Calculated properties

ZnSnSe3 in P2221 by r2SCAN+rVV10 → atomic volume 26.8 Å^3/atom
Sb2OSeS in P2_1/m by HSE06+D3 → atomic volume 21.0 Å^3/atom
PtO2 in Pbcn by r²SCAN → atomic volume 10.7 Å^3/atom
Cd2Te3I2Br2 in P-3m1 by r2SCAN+D4 → atomic volume 33.8 Å^3/atom
Pb6TeO12 in R3 by r²SCAN → atomic volume 15.0 Å^3/atom
Na2CaTa2Nb2O8 in Amm2 by r²SCAN → atomic volume 11.6 Å^3/atom
Cs4Pt3S5 in R-3c by r²SCAN → atomic volume 30.8 Å^3/atom
YZrTaO6 in P312 by PBE0 → atomic volume 13.2 Å^3/atom